Computed values

Q: What does ωB97M-V//ωB97X-D3(BJ) give for the gas-phase dissociative ionization e⁻ + CoCp(CO)(PH3) → CoCp(PH3) + CO⁺ + 2 e⁻ (remark: not checked against measurements; the double hybrid and the other functionals disagree)?
A: The E_th (thermochemical, 0 K) is 15.25 eV.

Task: estimate the ωB97M-V//ωB97X-D3(BJ) result for dissociative electron attachment to gas-phase V(O)H2 yielding VH2⁻ + O (remark: not checked against measurements; unsure, as CCSD(T) disagrees).
Answer: E_th (thermochemical, 0 K) 5.28 eV

Task: estimate the r2SCAN-D4//ωB97X-D3(BJ) result for the gas-phase dissociative ionization e⁻ + SiMe3(iBu) → SiMe2(iBu)⁺ + CH3 + 2 e⁻ (remark: not checked against measurements).
Answer: E_th (thermochemical, 0 K) 9.60 eV

Task: estimate the CCSD(T)//ωB97X-D3(BJ) result for the gas-phase dissociative electron attachment e⁻ + MgH(OEt) → MgH + OEt⁻ (remark: not checked against measurements).
Answer: E_th (thermochemical, 0 K) 2.62 eV

Task: estimate the B2GP-PLYP-D3(BJ)//ωB97X-D3(BJ) result for the gas-phase dissociative electron attachment e⁻ + GeCl2(SMe2) → GeCl(SMe2)⁻ (as loosely held pieces) + Cl (remark: not checked against measurements).
Answer: E_th (thermochemical, 0 K) 3.34 eV

Task: estimate the B2GP-PLYP-D3(BJ)//ωB97X-D3(BJ) result for the gas-phase dissociative electron attachment e⁻ + AlCl3(NH3) → AlCl2(NH3) + Cl⁻ (remark: not checked against measurements).
Answer: E_th (thermochemical, 0 K) 1.81 eV

Task: estimate the r2SCAN-D4//ωB97X-D3(BJ) result for TaCl2⁻ formation through loss of neutral OH in DEA to gaseous TaCl2(OH) (remark: not checked against measurements; a ground state's spin is unsure).
Answer: E_th (thermochemical, 0 K) 4.18 eV

Q: What does ωB97M-V//ωB97X-D3(BJ) give for electron-impact cracking of CF3CHFCHF2 gas to CHF2CHF⁺ + CF3 + 2e⁻ (parent molecule: 1,1,1,2,3,3-hexafluoropropane)?
A: The E_th (thermochemical, 0 K) is 13.24 eV.

Task: estimate the PBE0-D3(BJ)//ωB97X-D3(BJ) result for the gas-phase dissociative electron attachment e⁻ + TaF5(SMe2) → TaF4(SMe2)⁻ (as loosely held pieces) + F (remark: not checked against measurements).
Answer: E_th (thermochemical, 0 K) 4.81 eV

Q: What does ωB97M-V//ωB97X-D3(BJ) give for the gas-phase EI fragmentation of Mg(allyl) giving [allyl]⁺ + Mg + 2e⁻ (remark: not checked against measurements)?
A: The E_th (thermochemical, 0 K) is 8.39 eV.

Task: estimate the r2SCAN-D4//ωB97X-D3(BJ) result for the gas-phase ion-pair formation e⁻ + CF2=CFCH=CH2 → CH2CHCCF2⁺ + F⁻ + e⁻ (parent molecule: 1,1,2-trifluoro-1,3-butadiene) (remark: not checked against measurements).
Answer: E_th (thermochemical, 0 K) 10.10 eV

Q: What does CCSD(T)//ωB97X-D3(BJ) give for the gas-phase dissociative ionization e⁻ + CH3CF=CH2 → CH3CFCH + H⁺ + 2 e⁻ (parent molecule: 2-fluoropropene)?
A: The E_th (thermochemical, 0 K) is 18.50 eV.

Task: estimate the r2SCAN-D4//ωB97X-D3(BJ) result for NH(g) + e⁻ → N(g) + H⁻(g) (remark: not checked against measurements).
Answer: E_th (thermochemical, 0 K) 2.75 eV

Task: estimate the B2GP-PLYP-D3(BJ)//ωB97X-D3(BJ) result for the gas-phase dissociative ionization e⁻ + IrMe(CO)4 → IrMe(CO)3⁺ + CO + 2 e⁻ (remark: not checked against measurements).
Answer: E_th (thermochemical, 0 K) 9.64 eV

Q: What does r2SCAN-D4//ωB97X-D3(BJ) give for the gas-phase dissociative ionization e⁻ + Rh(C5Me5)(CO) → Rh(CO) + C5Me5⁺ + 2 e⁻ (remark: not checked against measurements; a ground state's spin is unsure)?
A: The E_th (thermochemical, 0 K) is 9.60 eV.

Q: What does B2GP-PLYP-D3(BJ)//ωB97X-D3(BJ) give for the CrBr⁺ + Br + 2e⁻ channel in electron ionization of gaseous CrBr2 (remark: not checked against measurements)?
A: The E_th (thermochemical, 0 K) is 11.34 eV.